Calculated properties

monoclinic Mo2NaO4 (P2/m, #10) by r2SCAN+U => V/N 14 Å3/atom
ScTiV2B6 (Amm2) by r²SCAN => V/N 9 Å3/atom